DFT results

- Os + Ir system (two neutral atoms in free space), ΔE = E_pair − ΣE_atom, lowest electronic state identified: scalar-relativistic r²SCAN (remark: not checked against measurements; lacks spin-orbit coupling, which matters here) interaction energy (1.8 Å apart) -0.241 eV, interaction energy (2 Å apart) -3.820 eV